According to r2SCAN, an In atom (with a share of the trapped electrons; neighbours O at 2.16, 2.25, 2.30 and 2.39 Å; nearest metal In at 3.04 Å; 5.12 Å from the defect) at an O vacancy holding one H (charge -1; as H on metal; the missing O was bonded to 1 In, 1 Ga and 1 Zn; nearest metals Ga at 1.8 Å, Zn at 2.1 Å, In at 2.3 Å, Zn at 2.9 Å and Zn at 3.2 Å) in underdense amorphous InGaZnO4 of density 5.24 g/cm³ (remark: not checked against measurements; a learned potential made the glass; it may ionize in a larger cell; metals trap two of the electrons, and in HSE06 such forms are almost never as stable as charge +1; without the cell's charged background, about 0.2 eV higher per unit of positive charge; with the core hole its sign may differ) has an In 1s XPS binding energy shift (initial-state approximation) referenced to the mean of all In sites in the defect-free film of -0.02 eV and a ΔE_B(In 1s, initial state) with respect to the same site in the defect-free cell of -0.16 eV.
According to r2SCAN, an In atom (bonded to 5 O; to 6 O without the defect; 2.40 Å from the defect) at an O vacancy holding one H (charge +1; as H on metal; the missing O was bonded to 3 In and 1 Ga; nearest metals Ga at 1.8 Å, In at 2.3 Å, In at 2.4 Å, Ga at 3.2 Å and In at 3.3 Å) in non-crystalline In-Ga oxide of metal composition In:Ga = 1:1 (remark: not checked against measurements; a learned potential made the glass; without the cell's charged background, about 0.2 eV higher per unit of positive charge; with the core hole its sign may differ) has an In 1s XPS binding energy shift (initial-state approximation) referenced to the mean of all In sites in the defect-free film of 0.57 eV and a ΔE_B(In 1s, initial state) with respect to the same site in the defect-free cell of 0.38 eV.